Simulation summary

r2SCAN+U+rVV10 run on LiVCl4 (P-1, no. 2) finished: conduction-band effective mass at 3° to the b direction = 7.0 m_e